- Ta3W5Pt in P4/nmm, No. 129: r²SCAN bulk modulus 275 GPa
- Bi2O2S in Pnnm, No. 58: r2SCAN+rVV10 density 9.09 g/cm³, cohesive energy 3.89 eV/atom
- NaTaO3 in R-3c, No. 167: r²SCAN computed band gap 3.23 eV; vs experiment: NaTaO3 (orthorhombic, Pnma): band gap 4.1 eV (direct)
- LiZnAlAs2 in P-4m2: HSE computed band gap 1.59 eV
- Ta5B6 in Cmmm, No. 65: r²SCAN density 13.77 g/cm³, energy above competing phases -1 meV/atom, cohesive energy 7.80 eV/atom, states at Fermi level 0.23 per eV per atom
- Mg3In2AlP3Se3 in Pmn21: r2SCAN+rVV10, without spin-orbit coupling, averaged at 300 K, over all directions mean hole mass 0.51 mₑ
- UNi2P2 in I4/mmm, No. 139, nonmagnetic calculation: r²SCAN formation energy -0.77 eV/atom
- Sc2MgZrAs4 in I4/mmm, No. 139: r²SCAN net magnetic moment 0.00 μB/atom
- Ti3Si in P42/n, No. 86: r²SCAN density 4.35 g/cm³, energy above competing phases 8 meV/atom, cohesive energy 5.21 eV/atom, states at Fermi level 0.69 per eV per atom
- famatinite Cu3SbS4 in I-42m: HSE computed band gap 0.82 eV; vs experiment: band gap 0.74 eV (famatinite, 298 K)
- Ba2SrO3 in Pnma, No. 62: HSE net magnetic moment 0.00 μB/atom
- Nb3PbC2S2 in R-3m, No. 166: r²SCAN formation energy -0.81 eV/atom
- Ba4Ge2Te3 in F-43m, No. 216: r2SCAN+rVV10 bulk modulus 21 GPa
- inverse spinel MgAl2O4 in P4122, No. 91, (110) surface plane: r²SCAN ionization energy 6.44 eV
- CuTe in P63mc: r2SCAN+rVV10 shear modulus 11 GPa, Young's modulus 30 GPa
- NiSn2 in Cmce, No. 64: r²SCAN bulk modulus 95 GPa
- Mg4Pd5Sb4 in R3m, No. 160, (11-20) surface plane: r²SCAN (remark: on (11−20), nearest to Pd) barrier to splitting gaseous H2 in r2SCAN 0.13 eV, transition-state energy for splitting H2 in r2SCAN 0.13 eV, energy of H2's fragments side by side in r2SCAN -0.09 eV
- CrIr in P-6m2: revTPSS volume 12.8 Å³/atom
- ordered In0.5Ga0.5N in P-4m2, No. 115: HSE formation energy -0.19 eV/atom
- CaFeHfSb2(PO4)6 in R3, No. 146: r2SCAN+U formation energy -2.50 eV/atom
- LuHfTaN4 in Pnma, No. 62: r²SCAN formation energy -1.72 eV/atom
- Na7EuBe8SiO4(AsO4)7 in I-4: r²SCAN volume 12.2 Å³/atom
- Sr12Al14O32Te in I-4, No. 82, (310) surface plane: r²SCAN surface energy 1.12 J/m2
- LaPd5Hg2 in I4/mmm, No. 139: r²SCAN bulk modulus 119 GPa
- ThMo2O8 in P4/mcc, No. 124: r²SCAN shear modulus 26 GPa, Young's modulus 60 GPa
- CuMg2AlTe4 in I-42m, No. 121: HSE computed least direct gap 2.54 eV, computed band gap with spin-orbit coupling 2.32 eV
- NaScTi2Se2S4 in C2/m, No. 12: r²SCAN net magnetic moment 0.00 μB/atom
- Na3TlF6 in P21/c, No. 14: DD-RSH-CAM with spin-orbit coupling computed excess of the least direct gap over the band gap by DD-RSH-CAM 0.00 eV
- Tl3InSn3O12 in P-1, No. 2: r²SCAN density 8.69 g/cm³, energy above competing phases 50 meV/atom, cohesive energy 4.15 eV/atom
- Ca2ScOsO6 in P21/c, No. 14: r²SCAN net magnetic moment 0.00 μB/atom
- HgZnGa3As3Se2 in P1, No. 1: r²SCAN volume 23.9 Å³/atom
- Ba2Th3Sn3C in P63/mcm, No. 193: r²SCAN shear modulus 21 GPa, Young's modulus 55 GPa